Experimentally, IrSb3 (Im-3) has a Debye temperature of 303 K (skutterudite). At the r2SCAN meta-GGA level, IrSb3 (Im-3) shows a largest phonon frequency in the Brillouin zone of 225 1/cm, a zone-center wavenumber νLO of the highest longitudinal mode of 212 1/cm, an average phonon frequency of 148 1/cm, an equivalent Debye temperature for the first phonon frequency moment of 283 K, a largest gap in the phonon spectrum of 0 1/cm and a zero-point vibrational energy of 27.5 meV atom⁻¹.
According to r2SCAN+SOC, holes in the valence band of CaCuSb (P63/mmc, hexagonal) (remark: The undoped crystal's own electrons and holes change the coefficient by 10 μV/K or more up to 10¹⁹ per cm³ at 300 K, up to 10²⁰ at 600 K and up to 10²⁰ at 900 K, and the second set's often at heavier doping and lower temperature too. Those values, of which some even have their sign reversed, hang on the overlap, and on giving electrons and holes the same relaxation time. r2SCAN can close a real gap. HSE06 gives these bands a gap of 0.11 eV) has a Seebeck coefficient at 600 K and a carrier concentration of 1e+18 cm⁻³ of -24 uV/K, a Seebeck coefficient at 600 K and a carrier concentration of 1e+19 cm⁻³ of -13 uV/K and a Seebeck coefficient at 600 K and a carrier concentration of 1e+20 cm⁻³ of 60 uV/K.
According to r2SCAN and HSE06, CuMg3O4 (Cmmm, orthorhombic) has a high-frequency dielectric constant of 3.51, an ionic permittivity of 8.28, a refraction index of 1.87, a birefringence Δn of 0.043, a reflectance R (hν < Eg) of 0.092 and an electronic polarizability volume of 8.15 Å³ per formula unit.
At the r2SCAN meta-GGA level, Zr3Ge (P42/n, tetragonal) shows a one-dimensional r.m.s. amplitude of vibration of zirconium atoms at 0 K of 0.038 Å and a one-dimensional r.m.s. amplitude of vibration of germanium atoms at 0 K of 0.038 Å.
According to r2SCAN meta-GGA, alpha-Ga4GeO8 (for T = 600 K) has a wavenumber below which vibrational modes carry 50% of the heat current of 83 1/cm and a wavenumber below which vibrational modes carry 90% of the heat current of 235 1/cm.
At the r2SCAN meta-GGA level, monoclinic Ga2Se3 (remark: signs depend on the cell's orientation) shows a d33 coefficient for second-harmonic generation of 78.1 pm/V, a d12 coefficient for second-harmonic generation of 40.3 pm/V, a d11 coefficient for second-harmonic generation of -36.4 pm/V, a d32 coefficient for second-harmonic generation of -29.0 pm/V, a d31 coefficient for second-harmonic generation of -22.7 pm/V and a d13 coefficient for second-harmonic generation of 2.42 pm/V.
At the HSE06+SOC level, conduction electrons in monoclinic RbH2PO4 (P21/m, monoclinic) shows a Seebeck coefficient at 900 K and a carrier concentration of 1e+18 cm⁻³ of -545 uV/K, a Seebeck coefficient at 900 K and a carrier concentration of 1e+19 cm⁻³ of -348 uV/K and a Seebeck coefficient at 900 K and a carrier concentration of 1e+20 cm⁻³ of -164 uV/K.
At the r2SCAN+rVV10 and r2SCAN level, WMoSe4 (Cmm2) shows an effective longitudinal optical phonon frequency of 34 meV.
At the r2SCAN+SOC level, holes in the valence band of TlSmSe2 (R-3m, rhombohedral) shows a largest ratio of power factor to scattering time at 300 K of 2.2 ×10¹⁰ W/(m K² s), a largest ratio of power factor to scattering time at 600 K of 6.3 ×10¹⁰ W/(m K² s) and a largest ratio of power factor to scattering time at 900 K of 12 ×10¹⁰ W/(m K² s).
According to r2SCAN meta-GGA, LiBeSb (P63mc, hexagonal) has an effective longitudinal optical phonon frequency of 39 meV.
At the r2SCAN meta-GGA level, 4H-SiC shows a vibrational free energy at 50 K of 112 meV atom⁻¹, a vibrational free energy at 100 K of 112 meV atom⁻¹, a vibrational free energy at 200 K of 110 meV atom⁻¹, a vibrational free energy at 298 K of 104 meV atom⁻¹, a vibrational free energy at 600 K of 58 meV atom⁻¹ and a vibrational free energy at 1000 K of -51 meV atom⁻¹.
At the r2SCAN+U and HSE06 level, Sc4V2O9 (P-3c1, trigonal) shows an εs of 25.1.